Simulation summary

* La2OSe2 (P21/c): PBEsol (remark: doubtful) electron effective mass 1.36 m0
* Cd3S2Te (11-20) (P-3m1), 8.0 Å thick film: rev-vdW-DF2 conduction band minimum below the vacuum level 4.9 eV
* α-elemental bismuth (11-20), 13.7 Å thick film: WC vacuum work function 3.9 eV [experiment: Bi (rhombohedral, R-3m): work function 4.34 eV]
* Li4Ag2InBi (R3m), neutral Ag vacancy (next to 1 Bi, 3 In and 10 Li), 32-atom cell, from the pure elements: PBEsol defect formation energy 1.0 eV